nickel monosilicide (space group No. 62), C interstitial (Cᵢ), under 1 bar each of CH4 and H2, if no compound forms by r²SCAN (remark: not checked against measurements) => log10 of the solubility in C atoms per host atom (100 °C) -50.1, log10 of the solubility in C atoms per host atom (400 °C) -25.5, log10 of the solubility in C atoms per host atom (800 °C) -13.8
reaction Al(CH3)* + H* → Al* + CH4* on Al/Cu-terminated η2-CuAl(001) (axes b < c < a) by harmonic transition-state theory on r2SCAN+rVV10//rev-vdW-DF2 (remark: the same calculation in rev-vdW-DF2 missed its lab check on barriers; a lower minimum lies just before the saddle) => log10 of the forward rate constant in s⁻¹ (200 °C, per site at unit coverages) -0.8, log10 of the forward rate constant in s⁻¹ (300 °C, per site at unit coverages) 1.6, log10 of the forward rate constant in s⁻¹ (400 °C, per site at unit coverages) 3.2
carbon substituting for silicon with added hydrogen close to the interface of SiO₂ with the (0001) and (000-1) faces of 4H-SiC, 1.4 Å into the 4H-SiC from interface 2, the C face, (000-1), of 4H-SiC against SiO2 by HISS (remark: one site in one model; the same calculation in HSE06 missed its lab check) => transition level above valence band of 4H-SiC (+1/0) 1.78 eV, transition level above valence band of 4H-SiC (0/-1) 3.33 eV
silicon nitride, N PKA, β-Si3N4 structure, on a threefold axis, bonded to 3 Si, 182-atom cell at 0 K, kicked along [-0.96 1 -0.04 0.97], 15° from pointing at a bonded neighbour, on a line that passes 0.5 Å from the Si atom 1.7 Å ahead, one trajectory after a recoil of 42.8 eV by r2SCAN molecular dynamics => number of vacant N sites left 1, number of vacant Si sites left 0.00, number of atoms left out of place (interstitial, shifted or on another element's site) 1, number of atoms that took a like atom's site 0.00, final distance of the struck atom from its site 2.1 Å
wurtzite gallium(III) nitride, B–Ga defect pair (B_Ga–Gaᵢ), charge 0, Cs symmetry, local vibrational mode: the 2nd highest of 4, mostly of atoms other than the defect's B by r²SCAN => harmonic wavenumber 794 cm-1, harmonic wavenumber (¹⁵N in place of ¹⁴N at an N 1.32 Å from the defect's B) 776 cm-1
clean ruthenium (0001) surface, ordered monolayer of the thiol C6H5F9S (R-SH → RS* + ½ H2, R = 1H,1H,2H,2H-perfluorohexyl), 2.27 molecules per nm², 1 per cell by r2SCAN+rVV10 on rev-vdW-DF2 geometries (remark: not checked against measurements) => reaction energy per molecule (from the uncoated surface and the gas, negative if favourable) -2.88 eV, work function of the uncoated surface 5.16 eV
amorphous phase of In-Ga-Zn-O with 2:1:3 cation stoichiometry, In atom (bonded to 6 O; 2.53 Å from the defect) at interstitial H (charge +1; as a hydroxyl; nearest metals Zn at 2.4 Å, Zn at 2.4 Å, In at 2.5 Å, In at 2.6 Å and In at 2.7 Å) by LAK on r2SCAN geometries (remark: such values missed their lab check, which had only other elements; a learned potential made the glass; the sign means little, as η is near 1) => quadrupole coupling C_Q of ¹¹⁵In -160 MHz
bare RuAl(110), C atom (in C12H13Ru; bonded to H and 2 C, and to Ru of the surface; one of 2 alike) of reacted (benzene)(1,3-cyclohexadiene)ruthenium (split into C12H13Ru (on Al and Ru) and H (on Ru)), coverage 1.00 per nm² by r2SCAN ΔSCF on r2SCAN+rVV10 geometries (remark: not checked against measurements; other products may be lower) => core-level C 1s binding-energy shift (relative to C bonded to H, 2 C and Ru in gaseous Ru(C6H6)(chd), a mean over 6 such atoms, after adding the adsorbate-free surface's work function) -1.36 eV, initial-state part of the C 1s shift (relative to C bonded to H, 2 C and Ru in gaseous Ru(C6H6)(chd), a mean over 6 such atoms, after adding the adsorbate-free surface's work function) 1.02 eV, final-state (screening) part of the C 1s shift (relative to C bonded to H, 2 C and Ru in gaseous Ru(C6H6)(chd), a mean over 6 such atoms, after adding the adsorbate-free surface's work function) -2.38 eV
amorphous In-Ga-Zn oxide (In:Ga:Zn = 1:4:1), Ga atom (bonded to 4 O; 3.24 Å from the defect) at interstitial H (charge +1; as a hydroxyl; nearest metals Ga at 2.4 Å, Ga at 2.4 Å, Ga at 2.7 Å, In at 3.1 Å and Ga at 3.1 Å) by r²SCAN (remark: such values missed their lab check; a learned potential made the glass) => quadrupole coupling C_Q of ⁷¹Ga -10.8 MHz, field-gradient asymmetry η 0.55
initially bare tetragonal SrTiO3(001), SrO-ended, after adsorbing 7.4 HF per nm², 1.21 nm² cell by r2SCAN+rVV10 (remark: a rebuilt layer, which a real surface needn't reach) => mean Bader charge (added H bonded to 1 O) 0.63 e, mean H-O bond length (added H bonded to 1 O) 0.981 Å
AlN(0001), with three F for every four top Al atoms, surface Al atom (bonded to 3 N, and to C of the adsorbate; 1.8 Å below the adsorbate-free surface's top heavy atom) beside reacted InMe3 (split into C2H6In (on Al and F) and CH3 (on Al)), coverage 1.00 per nm² by r2SCAN ΔSCF on r2SCAN+rVV10 geometries (remark: its lab check passed, but had no case like this; the slab has an unscreened polarization field; other products may be lower) => final-state (screening) part of the Al 2p3/2 shift (relative to the substrate's own line) 0.02 eV
bare θ-TaN(0001), ending in Ta, ordered monolayer of the thiol C4H10S (R-SH → RS* + ½ H2, R = butyl) by r2SCAN+rVV10 on rev-vdW-DF2 geometries (remark: not checked against measurements; the uncoated surface has a lower, rebuilt form; a small difference, which magnifies errors) => reaction energy per added molecule (on going from 3.84 to 4.48 per nm², negative if favourable) -3.6 eV, reaction energy per added molecule (on going from 4.48 to 5.38 per nm², negative if favourable) -1.3 eV
parallel bilayer of CdI2-type ZnBr2 on ZrSe2 sliding from AbC AbC to AbC BcA stacking, sites lettered from the bottom, anions in capitals, strained to a common lattice by optB86b-vdW (remark: not checked against measurements; sensitive to the choice of valence shells) => interlayer binding energy (in AbC AbC stacking) 19.33 meV/Å², sliding barrier (out of AbC AbC stacking) 20.17 meV per unit cell, sliding barrier per area (out of AbC AbC stacking) 1.655 meV/Å², sliding barrier (out of AbC BcA stacking) 7.08 meV per unit cell, peak interlayer shear stress (out of AbC AbC stacking) 333 MPa
gas-phase ligand exchange Mo((CH3)3CN)2(N(CH3)2)2 + Al(CH3)3 → Mo((CH3)3CN)2(N(CH3)2)(CH3) + Al(N(CH3)2)(CH3)2 by ωB97X-D3(BJ) => Mo-N distance (reacting bond in the first reactant) 1.96 Å, Mo-N Mayer bond order (reacting bond in the first reactant) 0.81, Hirshfeld charge on the Mo in the first reactant 0.76 e, Al-C distance (reacting bond in the second reactant) 1.96 Å, Al-C Mayer bond order (reacting bond in the second reactant) 1.05, Hirshfeld charge on the Al in the second reactant 0.59 e
GaAs (space group F-43m), Sn on Ga's site at the Ga core of the 30° Shockley partial, Burgers vector 1/6⟨112⟩, line along ⟨110⟩, glide plane (111), core structure: glide set, with its core atoms paired along the line, one defect per 16.0 Å of line by r²SCAN => distance from Sn to its nearest atom (in the bulk, charge +1) 2.60 Å, Löwdin charge of Sn (in the bulk, charge +1) 0.50 e
La-P co-doped m-HfO₂ (P21/c), 3.12 cat% La and 3.12 cat% P, stress-free, one quasi-random Hf30LaPO64 cell by r2SCAN+rVV10 => mean static permittivity (at fixed strain) 18.0, lowest principal static permittivity (at fixed strain) 15.2, middle principal static permittivity (at fixed strain) 18.4, highest principal static permittivity (at fixed strain) 20.5
monoclinic hafnia, La–Ta defect pair (La_Hf–Ta_Hf), charge +1, spin 1/2, about C1 symmetry, nucleus: La with 7 O at 2.29 to 2.42 Å, part of the defect, 2.35 Å from the atom with the most spin by r2SCAN on HSE06 geometries (remark: the isotropic part lacks core polarization) => isotropic ¹³⁹La hyperfine coupling a 137 MHz, axial ¹³⁹La hyperfine coupling b (A∥ = a + 2b) 43.3 MHz
regular Ga atom (as a self-trapping site) near the interface of amorphous Al2O3 on amorphous InGa3Zn2O8, 1.1 Å into the amorphous InGa3Zn2O8 from interface 1, at a site bonded to 4 O, Fermi level at the VBM of amorphous InGa3Zn2O8 by HSE (remark: one site in one model; not checked against measurements) => formation energy from the neutral site as built (charge 0) 0.00 eV
sphalerite zinc telluride, As incorporated on the Te sublattice (As_Te), charge -1, no free-carrier scattering, 1e20 defects/cm³ by r2SCAN + T-matrix and Boltzmann transport (remark: this method missed its lab check on dopants that give free carriers; the defect's scattering is probably a little low) => lattice thermal conductivity at 300 K (free paths limited by boundaries to 20 nm) 2.83 W/(m K), lattice thermal conductivity at 300 K (free paths limited by boundaries to 100 nm) 5.95 W/(m K), lattice thermal conductivity at 300 K (free paths limited by boundaries to 1000 nm) 11.6 W/(m K)
freestanding (111)-oriented ZrO₂ thin film 6 cation layers thick, cut from the ferroelectric orthorhombic Pca2_1 phase, polar axis c, with 1 × (OH⁻ added on the positive face and H⁺ added on the negative face), doped with 2 Y for Zr and 1 O vacancy per 46 Å² cell, dopants in the outermost cation layer at the polarization's positive face by r2SCAN+rVV10 (remark: not checked against measurements; includes a lasting rearrangement of the host) => mean effective coordination number of Y 6.05, mean bond length of Y 2.302 Å, mean Bader charge of Y 2.26 e, shortest distance from Y to Y 3.52 Å, shortest distance from Y to O vacancy 3.48 Å, mean change in the bond vectors far from the dopants 0.00 Å
tungsten (space group No. 223), diffusion of interstitial Rh by optB86b-vdW on r2SCAN geometries (remark: the same calculation in r2SCAN missed its lab check) => energy of the highest saddle above the substitutional guest 6.95 eV
4H-silicon carbide, B–vacancy defect pair (B_C–V_Si), on the hexagonal site of C and the hexagonal site of Si, net spin 0 μB at charge +1 and 1 μB at charge 0 by HISS (remark: one charge is never the lowest (negative U); the same atoms are lower as another defect; the spin is unsure; it has rearranged away from the named sites; such values missed their lab check) => vertical emission energy if radiative (electron capture at charge +1) 0.52 eV, vertical photoionization energy (electron release from charge 0) 1.73 eV, vertical emission energy if radiative (hole capture at charge 0) 1.95 eV, vertical photoionization energy (hole release from charge +1) 3.16 eV
Cu(Me-amd) adsorbed on Al-terminated θ-CuAl2(001) precovered with 21.9 Cu per nm², 1.46 nm² cell, Me-amd: N,N'-dimethylacetamidinate by rev-vdW-DF2 (remark: the surface itself rearranges; the layer rearranges into a lower form than its reference; an adsorbed state may be short-lived; the layer has a lower arrangement that the search missed; the layer is metastable) => shortest bond from adsorbate Cu to surface Cu 2.40 Å, shortest bond from adsorbate N to surface Cu 2.04 Å, longest C-N bond length within the adsorbate 1.48 Å, C-C bond length within the adsorbate 1.51 Å, Cu-N bond length within the adsorbate 1.93 Å
diffusion of the pair of substitutional S and a vacancy on Si sites along the coincidence interface of Si-terminated CoSi2(111) with Si-terminated 3C-SiC(111), matched at 9:13 surface cells, rotated by 13.9°, SiC strained by 1.5% and 1.5% by GGA-PBEsol (remark: the same calculation in r2SCAN missed its lab check; an idealized interface) => segregation energy from the same defect in bulk CoSi2 (negative if bound) -1.62 eV